[LDA] Zn2CuAs (Fm-3m): density of electronic states g(E) within roughly 0.2 eV on either side of the Fermi level = 0.217 states/eV per atom, ⟨vF⟩ = 8.338 10⁵ m/s
[GGA-PBEsol] Al5P2AsN2 (I-4m2): isotropic aggregate VS = 4.356 km/s, ΘD (elastic) = 573.3 K